Calculations on NaBaTiBiO6 (F-43m) (-0.5% biaxial strain in the (001) plane) with DFT (r2SCAN) (remark: doubtful) yield a hole effective mass mh* harmonically averaged over directions of 1.326 m_0.
Calculations on Zn4S2SeTe (C2, no. 5) with DFT (r2SCAN) yield a ΔE relative to the I-42m configuration of -10.94 meV atom⁻¹.
With DFT (r2SCAN), we obtain for FeTi2N (R-3m, no. 166) a volume per atom of 12.1 Å^3/atom.
With AM05, we obtain for TiSi2-type Al2Ru a volume per atom of 13.7 Å^3/atom.
With DFT (PBEsol), we obtain for Co7Pt (Fm-3m) (+3% biaxial strain in the (001) plane, other dimensions held) a mean nearest-neighbor separation of 2.549 Å, a shortest bond length from Pt to its first coordination sphere of 2.549 Å and a distance from platinum to the furthest atom in its first coordination sphere of 2.586 Å.
Calculations on CoRu8 (I4/mmm) with DFT (r2SCAN) yield a volume per atom of 13.2 Å^3/atom.
With TPSS, we obtain for Ti2PbBaO6 (Pmm2, no. 25) (on the lattice of BaPbSn2O6) a calculated Eg (direct) of 2.040 eV.
Calculations on Li2SrSe2 (C2/c, no. 15) with PET-OMat-S (machine-learned potential) (remark: without LO-TO splitting) yield a highest optical phonon frequency at Γ of 436 cm-1.
With hybrid DFT (HSE06), we obtain for NaCsI2O6 (Pm, no. 6) a heat of formation of -0.89 eV per atom.
With optB86b-vdW, we obtain for Pt3AgMgSi (R3m, no. 160) a N(E) within ~0.2 eV of EF of 0.293 states/eV per atom.
With hybrid DFT (HSE06), we obtain for InTi2N (R-3m, no. 166) a volume per atom of 14.1 Å^3/atom.
Calculations on MgV2O2F8 (C2/m) (at 1 GPa) with r²SCANh yield a calculated Eg (direct) of 4.639 eV.
With r²SCANh, we obtain for Sb2O3 (C2/m, no. 12) a median ħω of optical transitions of 6.127 eV.
With DFT (r2SCAN), we obtain for Ba2ScFeO6 (P4/mmm) (spins up-up-down) a magnetic moment of 0.13 μB per atom.
With hybrid DFT (HSE06), we obtain for CoSn4 (P4/nbm) (+1% biaxial strain in the (001) plane) (remark: doubtful) a N(E) within ~0.2 eV of EF of 0.262 states/eV per atom and an elastic strain energy of 2.912 meV atom⁻¹.
Calculations on Al4PAsBiSb (Pm, no. 6) with PET-MAD-S 1.6 (machine-learned potential) (remark: without LO-TO splitting) yield a highest optical phonon frequency at Γ of 409 cm-1.
Calculations on TaHfSe3Te (P3m1, no. 156) with rVV10 yield a lowest Γ-point phonon frequency excluding acoustic modes (imaginary reported as negative) of 21.88 cm-1.
With DFT (r2SCAN), we obtain for Ru3Ti2Zr2N7 (R3m, no. 160) a N(E) within ~0.4 eV of EF of 0.285 states/eV per atom.
With DFT (r2SCAN), we obtain for RuCoNi2Si8 (R-3m) (at 6 GPa) a lattice parameter along the a axis of 3.767 Å, a cell parameter along the c axis of 37.66 Å, a theoretical density of 5.404 g/cm^3 and a mean nearest-neighbor separation of 2.296 Å.
Calculations on KRbBrI (P4/mmm, no. 123) with PET-OMat-S+D3(BJ) (machine-learned potential) yield a volume per atom of 42.4 Å^3/atom.
With DFT (r2SCAN), we obtain for NbGe2 (Pnma, no. 62) a Debye temperature from elastic constants of 437.6 K.
With PET-OMat-S (machine-learned potential), we obtain for SiCoGe (Pnma) (+2% uniaxial strain along [010]) a volume per atom of 14.5 Å^3/atom.
With GW (G0W0@PBE), we obtain for PdCs2S2 (Cmc21, no. 36) (-3.6% biaxial strain in the (100) plane) a calculated band gap of 2.17 eV.
With PET-OMat-S (machine-learned potential), we obtain for Au3Ni (I4/mmm, no. 139) a volume per atom of 16.2 Å^3/atom.